First-principles data

According to r2SCAN+U, Ag2NiPO4 (Pmn21) has a ρλ figure of merit along the worst transport axis of 843 ×10⁻¹⁶ Ω m².
At the r2SCAN meta-GGA level, Ni1 Pt2 Sc3 (P4/mmm) shows a reflectivity for light of wavelength 450 nm of 27 %, a reflectivity for light of wavelength 550 nm of 44 %, a reflectivity for light of wavelength 633 nm of 57 % and a reflectivity for light of wavelength 650 nm of 59 %.
At the r2SCAN meta-GGA level, Co2 La1 Zn1 (Pmma) shows a main component V$_{zz}$ of the EFG tensor at La of 1.43 ×10²¹ V/m², an EFG asymmetry parameter η at the La site of 0.17, an absolute value of eQV_zz/h at the lanthanum nucleus of 7.11 MHz, a La NQR frequency ν$_{NQR}$ (highest line) of 1.52 MHz, a main component V$_{zz}$ of the EFG tensor at Zn of -4.28 ×10²¹ V/m² and an EFG asymmetry parameter η at the Zn site of 0.96.
According to HSE06 hybrid DFT, AgZr2F11 (Ibam) has a calculated E$_g$ (direct) of 2.82 eV and a calculated band gap including spin-orbit coupling of 2.81 eV.
At the r2SCAN meta-GGA level, Li5Au6Sn (Immm) shows a ΔH$_f$ of -0.48 eV per atom.
According to r2SCAN+rVV10 shifted to the HSE06 gap, Cl6 Cs2 Tl1 Y1 (P2$_1$/c) has a refractive index in the long-wavelength limit of 1.73, an electronic dielectric constant of 2.99, a RI at 589 nm of 1.76, a long-wavelength refractive-index anisotropy of 0.010, a Δn at 589 nm of 0.011 and a reciprocal dispersive power of 33.
According to r2SCAN meta-GGA, Al1 Ge3 Ir4 La2 (P$\bar{4}$m2) has a reflectivity for light of wavelength 450 nm of 44 %, a reflectivity for light of wavelength 550 nm of 48 %, a reflectivity for light of wavelength 633 nm of 48 % and a reflectivity for light of wavelength 650 nm of 49 %.
At the r2SCAN meta-GGA level, Ag3 Au12 In1 (P$\bar{6}$m2) shows an optical dielectric constant (real part, 633 nm) of -16 and a dielectric loss factor ε″ at 633 nm wavelength of 5.5.